When Na on Sc's site in cubic Sc2O3 (Ia-3) (on the 8a site with 6 O neighbours at a mean 2.12 Å) is calculated with DD-RSH-CAM (remark: the carriers may be the host's own; a charge may not be stable; a further charge may be stable), the highest stable charge is 2 e. We ran DD-RSH-CAM on cobalt at an interstitial site in cubic GaSb (remark: a lower state may be missing; a further charge may be stable; this method missed its lab check) and found that its highest stable charge is 1 e and its lowest stable charge is 0.00 e. When ruthenium at an interstitial site in Mg₃CdTe₄ (P-43m, no. 215) (ordered alloy) is calculated with r²SCAN+rVV10 with HSE06 band edges (remark: a lower state may be missing; a further charge may be stable), the highest stable charge is 2 e and the lowest stable charge is -1 e. When a gold substitutional on titanium in macedonite (PbTiO₃) is calculated with r²SCAN with HSE06 band edges (remark: a further charge may be stable), the highest stable charge is 1 e and the lowest stable charge is -3 e.